* 4H-CSi, native C interstitial, 4H polytype, charge 0, spin 1, about Cs symmetry, nucleus: C with 1 C at 1.36 Å and 2 Si at 1.78 Å, part of the defect and with the most spin: r2SCAN on HSE06 geometries (remark: in a test radical the isotropic part was over 25% off the all-electron value) isotropic ¹³C hyperfine coupling a 44.9 MHz, axial ¹³C hyperfine coupling b (A∥ = a + 2b) 27.6 MHz